ZnCd3Se2STe (Pm) was studied in r2SCAN meta-GGA, where its energy of mixing ΔE_mix (reference states: Cd4Se2STe and Zn4Se2STe, both in space group Pmm2) equals 7.280 meV atom⁻¹.
A neutral Ir interstitial in hcp Ir (P63/mmc) (36-atom cell, from the pure elements) was studied in MEAM (force field), where its E_form equals 18.15 eV.
ordered Si0.5Ge0.5C (P-4m2) was studied in GGA-PBEsol, where its bulk elastic modulus equals 204 GPa.
Within GGA-PBE, cubic double perovskite Ba2NaOsO6 is found to have a maximum site-projected spin moment of 0.249 μ_B.
Within vdW-DF-cx, the (001) facet of MnP-type nickel monosilicide (t_film = 11.1 Å) is found to have a DOS within ~0.2 eV of E_F of 0.380 states/eV per atom.
Within GGA-PBE, the point defect Si_In in indium tantalate (Cmmm) (in-plane biaxial strain of +2%, (100)-oriented ({110} in the tetragonal setting), 1 of 4 sites doped) is found to have a net spin magnetization integrated over the cell of 0.981 μ_B and a maximum site-projected spin moment of 0.344 μ_B.
Within GGA-PBEsol, the point defect Mo_Bi (site 2 of 4) in Bi2Se (P-3m1) (Mo doping level: 4.17%) (remark: doubtful: the cells may be in different spin or electronic states, so their differences needn't come from the stated change) is found to have a cell parameter a of 4.186 Å, a length of lattice vector c of 23.56 Å, a ⟨d_NN⟩ (dopant site, 6-fold coordination) of 2.559 Å and a relative change in volume per atom of -0.927 %.
The point defect Ge_Al (site 2 of 2) in lanthanum aluminate (Cmcm) (on 1 of 6 sublattice sites) was studied in HSE06@PBE, where its computed widest gap in the density of states around E_F equals 2.814 eV, its computed highest occupied to lowest unoccupied eigenvalue gap equals 1.668 eV, its net spin magnetization integrated over the cell equals 1 μ_B and its maximum site-projected spin moment equals 0.176 μ_B. Measurements on undoped LaAlO3 (perovskite, R-3c) find a band gap of 5.6 eV.
Within r2SCAN+D3(BJ), the point defect Bi_Te (2-fold site) in Sb2STe2 (C2/m) (Bi doping level: 25%) is found to have a cell parameter a of 15.95 Å, a unit-cell parameter b of 4.193 Å, a length of lattice vector c of 8.837 Å, a ⟨d_NN⟩ (dopant site, 2-fold coordination) of 2.956 Å and a relative change in volume per atom of -3.324 %.
The neutral point defect Va_Ti in rock-salt titanium nitride (32-site supercell) was studied in GGA-PBE, where its average outward breathing displacement of the defect's nearest neighbours equals 0.040 Å and its largest atomic shift in the host crystal equals 0.062 Å.
Within WC, Al2InB3Sb5As (P1) (remark: doubtful: it includes the strain energy of another functional's geometry) is found to have an energy of mixing ΔE_mix (reference states: Al2InB3Sb6 and Al2InB3As6, both in space group Cm) of -38.26 meV atom⁻¹.
GeSiCSn (R3m) was studied in PBE+D3, where its DOS within ~0.4 eV of E_F equals 0.058 states/eV per atom.
Sc2InN3 (C2/m) was studied in LAK, where its computed widest gap in the density of states around E_F equals 1.707 eV and its computed highest occupied to lowest unoccupied eigenvalue gap equals 1.707 eV.
A neutral Ga-on-Al antisite (site 1 of 5) in GaAl5P6 (Cm) (36-atom cell, from the pure elements) was studied in GGA-PBE, where its E_form equals 0.44 eV.
A neutral Zn vacancy (site 3 of 4) in MgCdZn4O6 (P3m1) (36-atom cell) was studied in GGA-PBEsol, where its average outward breathing displacement of the defect's nearest neighbours equals 0.234 Å and its largest atomic shift in the host crystal equals 0.259 Å.
Within GGA-PBEsol, the (100) surface of Li2GeO3 (Cmc21) (4.8 Å film) (remark: doubtful: it includes the strain energy of another functional's geometry) is found to have a specific surface energy of 0.60 J/m2.
O substituting for C in Ti4Al2BC (P-3m1) (1 in 4) was studied in MACE-MPA-0 (machine-learned potential), where its substitutional energy equals -3.33 eV.
The point defect Sn_Ga (site 2 of 4) in ordered GaTe0.25Se0.75 (P3m1) (on 1 of 16 sublattice sites) was studied in DFT-LDA (remark: doubtful: it includes the strain energy of another functional's geometry), where its substitutional energy equals 1.36 eV.
An isolated sheet of silicon disulfide (P21/c) (2-layer-thick film) was studied in SCAN, where its EA equals 3.19 eV.
Within GGA-PBE, the (0001) facet of C40 chromium disilicide (t_film = 10.6 Å) (remark: doubtful) is found to have a work function Φ of 4.25 eV. When CrSi2 (C40, P6222) is measured, the work function is 3.9 eV.
Within SevenNet-0 (machine-learned potential), the (110) facet of FePtGa2 (P4/mmm) (t_film = 4.2 Å) is found to have a specific surface energy of 1.01 J/m2.
Within PET-OMat-S (machine-learned potential), ordered Cd0.5Mg0.375Hg0.125S0.5Se0.5 (P3m1) is found to have an average volume per atom of 26.9 Å3/atom.
Within r2SCAN meta-GGA, a thin film exposing the (0001) face of aluminum (about 12 Å thick, with copper in place of the outermost aluminum) (remark: doubtful) is found to have a DOS within ~0.2 eV of E_F of 0.313 states/eV per atom.
Within GGA-PBE, the neutral point defect Va_Cd (next to 3 S and 1 Se) in ordered CdS0.25Se0.5Te0.25 (P3m1) (32-site supercell) is found to have an average outward breathing displacement of the defect's nearest neighbours of -0.035 Å and a largest atomic shift in the host crystal of 0.262 Å.